With DFT-r2SCAN, we obtain for DyNiSb (dysprosium nickel antimonide) [F-43m] a 5d-projected electron count per Dy site in the occupied bands of 2.4, an occupied Dy 5d band centre relative to the VBM of -2.61 eV, a 3d-projected electron count per Ni site in the occupied bands of 8.9, an occupied Ni 3d band centre relative to the VBM of -1.77 eV, a 5s-projected electron count per Sb site in the occupied bands of 1.5 and an occupied Sb 5s band centre relative to the VBM of -9.91 eV.
With DFT-r2SCAN, we obtain for CrPt6Ga [P4/mmm] a 3d-projected electron count per Cr site in the occupied bands of 4.9, an EF-referenced center of mass of the occupied Cr 3d partial DOS of -2.06 eV, a 5d-projected electron count per Pt site in the occupied bands of 8.9, an EF-referenced center of mass of the occupied Pt 5d partial DOS of -3.60 eV, a 4s-projected electron count per Ga site in the occupied bands of 1.2 and an EF-referenced center of mass of the occupied Ga 4s partial DOS of -7.19 eV.